r²SCAN+rVV10 gives a polar o-phase (Pca21) ZrO₂ (011) film with 8 layers of metal ions and vacuum on both sides (polar axis c, with 3 × (O replaced by 2 F) on each face per 38 Å² cell) (remark: not checked against measurements) a projection of the mid-slab polar displacement onto its bulk direction, normalized by the bulk magnitude of 52 %, a magnitude of the lateral cation–anion polar displacement at the film's mid-thickness of 0.149 Å and a cation off-centering with respect to the anion sublattice in the middle of the film, toward the positive face of 0.066 Å.

r²SCAN+rVV10 gives a free-standing (001) film of 6 cation layers cut from polar orthorhombic (Pca21) HfO2 (polar axis c, 1×2 cell, with 1 × (O²⁻ added on the positive face and O²⁻ taken off on the negative face) per 52 Å² cell) (remark: not checked against measurements) a projection of the mid-slab polar displacement onto its bulk direction, normalized by the bulk magnitude of 110 %, a magnitude of the lateral cation–anion polar displacement at the film's mid-thickness of 0.018 Å and a cation off-centering with respect to the anion sublattice in the middle of the film, toward the positive face of 0.315 Å.

r²SCAN+rVV10 gives a polar o-phase (Pca21) Hf₀.₅Zr₀.₅O₂ (110) film with 3 layers of metal ions and vacuum on both sides (polar axis c, Hf and Zr in alternate planes, bare) (remark: not checked against measurements; it may have no barrier to the lower form; only metastable) a projection of the mid-slab polar displacement onto its bulk direction, normalized by the bulk magnitude of 83 %, a magnitude of the lateral cation–anion polar displacement at the film's mid-thickness of 0.249 Å and a magnitude of the relative cation–anion displacement along the surface normal in the middle of the slab of 0.061 Å.